crystal & system & theory & remark & result \\
\hline
adsorbed SiH$_4$ on bare amorphous InGaZnO$_4$ & molecular adsorption, coverage 0.86 nm⁻² & r2SCAN+rVV10 & one small patch, and a learned potential made the glass; at best metastable, as a reacted form is lower in r2SCAN+rVV10 & deformation energy of the surface 0.07 eV; deformation energy of the adsorbate 0.08 eV; interaction energy of the deformed adsorbate and surface -0.77 eV; nonlocal dispersion term of the adsorption energy -0.17 eV; zero-point energy change on adsorption 0.06 eV; highest harmonic wavenumber of the adsorbate 2314 cm-1 \\
Si at the coincidence interface of Rh(111) with bcc Ta(110) & one solute atom per 0.75 nm², matched at 6:5 surface cells, rotated by 19.5°, Ta strained by -0.4% and -2.4% & RPBE & the same calculation in r2SCAN missed its lab check; an idealized interface, with no sites tried inside the Ta; the conductor would break within itself first & Rice-Wang change in the work of separation per solute atom (negative if embrittling) (solute on the Rh fracture surface) -0.38 eV \\
the reaction RuO(OH)* → RuO* + OH* on Ru(10-11) & - & harmonic transition-state theory on RPBE//rev-vdW-DF2 & - & log10 of the forward rate constant in s⁻¹ (200 °C) 6.2; log10 of the forward rate constant in s⁻¹ (300 °C) 7.5; log10 of the forward rate constant in s⁻¹ (400 °C) 8.3; log10 of the backward rate constant in s⁻¹ (300 °C, per site at unit coverages) 9.1 \\
pristine β-Si$_3$N$_4$(0001) & band of the scissor of CH2 bonded to C and N (mixed with the antisymmetric deformation of CH3 bonded to C; the higher in wavenumber of 2 such; one mode per cell) at the reacting site after the step Hf(NEtMe)4 → Hf(NEtMe)3* + NEtMe*, simulation cell of 1.5 nm² & PBEsol & such values missed their lab check in r2SCAN+rVV10; the product may have lower forms & harmonic wavenumber 1415 cm-1 \\
adsorbate-free AlAs(110) & reaction Ga (adatom) + Al (top layer) → Ga (top layer) + Al (adatom) (an adatom's exchange into the top layer), surface supercell of 1.36 nm² & transition-state theory on RPBE//r2SCAN+rVV10 & not checked against measurements & log10 of the rate constant of crossing the barrier in s⁻¹ (400 °C) 2.5; log10 of the rate constant of crossing the barrier in s⁻¹ (550 °C) 4.4; log10 of the rate constant of crossing the barrier in s⁻¹ (700 °C) 5.6 \\
gaseous pentamethylcyclopentadiene (C5Me5H) & C atom (bonded to H and 3 C), gas phase, single molecule & HSE06 ΔSCF on r2SCAN+rVV10 geometries & - & core-level C 1s binding energy (from the vacuum level, calibrated to one measured line) 290.26 eV; core-level C 1s binding-energy shift (relative to C bonded to 4 H in gaseous CH4) -0.58 eV \\
amorphous Al$_2$O$_3$ surface bearing 7.2 OH groups per nm² & reaction O-[C4H12NSi]* + MoCp2H2 → O-MoH(C5H5)2* + [C4H12NSi]H (MoCp2H2 = bis(cyclopentadienyl)dihydridomolybdenum) at a full inhibitor layer of bis(dimethylamino)dimethylsilane (bound by SiMe2(NMe2)2 + H* → SiC4H12N* + C2H7N; 1.8 per nm²), supercell area of 1.11 nm² & HSE06-D3(BJ)//r2SCAN+rVV10 & not checked against measurements; one patch of a glass that a learned potential made; the slab has a lower form & reaction energy (from the separated reactants to the adsorbed products) 1.45 eV \\
dissociation of adsorbed CH$_3$NH$_2$ into adsorbed CH$_2$NH$_2$ and H on Cu(111) & - & harmonic transition-state theory on rev-vdW-DF2 & this method missed its lab check on barriers & log10 of the forward rate constant in s⁻¹ (200 °C) -0.8; log10 of the forward rate constant in s⁻¹ (300 °C) 1.6; log10 of the forward rate constant in s⁻¹ (400 °C) 3.4; log10 of the backward rate constant in s⁻¹ (300 °C, per site at unit coverages) 8.9; log10 of the reaction probability per collision from the gas (300 °C) -8.0 \\
reaction SiC* → C* + Si* on Si-terminated MnP-type RhSi(011) (axes b < a < c) & - & harmonic transition-state theory on r2SCAN+rVV10//rev-vdW-DF2 & the same calculation in rev-vdW-DF2 missed its lab check on barriers; the surface itself rearranges & log10 of the forward rate constant in s⁻¹ (200 °C) 9.2; log10 of the forward rate constant in s⁻¹ (300 °C) 9.9; log10 of the forward rate constant in s⁻¹ (400 °C) 10.3 \\
hydroxylated (101) face of α-cristobalite (SiO$_2$) bearing 4.9 Q³ silanols per nm² & etch step (*O)3TiF + HF(g) + H2O(g) → (*O)2TiF2···*OH + H2O(g) (HF adding across the Ti-O back bond, with H2O as the proton's relay; Ti in place of the reacting Si atom), in-plane cell area of 1.63 nm² & rev-vdW-DF2//r2SCAN+rVV10 & not checked against measurements; a lower adsorbed state, with the proton already passed, may exist & co-adsorption energy of both molecules before reaction (negative if bound) -1.43 eV \\
unsupported (101) nanosheet comprising 5 cationic layers of t-Hf$_{0.5}$Zr$_{0.5}$O$_2$ (P42/nmc) & orientation given in the axes of a 3.6 × 3.6 × 5.2 Å cell, Hf planes alternating with Zr planes, 5 H$_2$O per surface, in-plane cell area 45 Å² & r2SCAN+rVV10 & not checked against measurements; some molecules are loosely bound and turn easily; sensitive to the arrangement of H; the k-mesh can miss a band edge & ionisation energy (face with the higher vacuum level) 6.29 eV; ionisation energy (face with the lower vacuum level) 5.39 eV; electron affinity (face with the higher vacuum level) 1.50 eV; electron affinity (face with the lower vacuum level) 0.60 eV; calculated band gap (counting any surface states) 4.8 eV \\
dissociative electron attachment to gas-phase ZrH$_2$ yielding ZrH⁻ + H & - & B2GP-PLYP-D3(BJ)//ωB97X-D3(BJ) & not checked against measurements; spin-contaminated & thermochemical threshold energy at 0 K 2.30 eV \\